Simulation summary

## Y3NiAlS7 [P63, #173]
HSE06 results
computed energy gap: 2.9 eV

## NiAs-type chromium(II) selenide
r²SCAN results
computed energy gap: 0.0 eV

## RbSr(CO3)F [P-6m2]
HSE06 results
computed smallest direct gap: 5.96 eV

## SrTiN2 [P4/nmm, #129]
the RPA on formation and cohesion (on r²SCAN's orbitals) results
remark: from hcp Ti
RPA-calculated E_form: -1.45 eV atom⁻¹

## ZrTaN(001) surface [P4/nmm, #129]
PBEsol results
work function φ: 3.1 eV

## antifluorite rubidium oxide
the relaxation of a second structure type (r²SCAN) results
computed Kohn–Sham gap change on transformation to the rutile phase: -1.33 eV
volume difference of the rutile phase relative to the original structure: 18.0 %

## LaHf3N4(01-15) surface [R-3m, #166]
r²SCAN results
work function φ: 2.4 eV

## TiSe5 [Cmcm], temperature: 300, doping: 20
scattering in proportion to the density of states in r²SCAN with spin-orbit coupling results
Seebeck coefficient at room temperature and an electron concentration of 10²⁰ cm⁻³ with a scattering rate proportional to the density of states: -22 μV K⁻¹
Seebeck coefficient at room temperature and a hole concentration of 10²⁰ cm⁻³ (scattering rate proportional to the DOS): 31 μV K⁻¹

## Mn5GeB2 [I4/mcm, #140]
PBEsol+DMFT at 600 K with a fixed double counting results
magnetic-ion contribution to the states at the poorer edge of the DMFT gap (0 if there is no gap or a wide band sets it): 0.00 %
DMFT average long-lived local moment per Mn atom: 1.65 μ_B

## HgPdTeO6 [P-31c, #163]
r²SCAN+rVV10 results
density: 7.74 g/cm3
E_hull (compound itself excluded from the hull): -25 meV/atom
atomisation energy per atom: 3.55 eV atom⁻¹

## Th2C2Te [C2/c]
r²SCAN results
modulus of rigidity (G): 49 GPa
Young's modulus: 125 GPa

## C15 LaRh2 [Fd-3m, #227]
the RPA on formation and cohesion (on r²SCAN's orbitals) results
RPA-calculated E_form: -0.614 eV atom⁻¹

## Sc3RuSi3(101) surface [Pnma, #62]
r²SCAN results
surface energy σ: 1.6 J/m²

## Sc5Ru4Pb [P4/mmm]
r²SCAN results
volume: 18 Å3/atom

## lithium hexafluorovanadate(III) [Pna21, #33]
r²SCAN+U results
density: 3.07 g/cm3
E_hull (compound itself excluded from the hull): -1 meV/atom

## SrCo3O6 [Cmcm, #63]
r²SCAN results
E_form: -1.7 eV atom⁻¹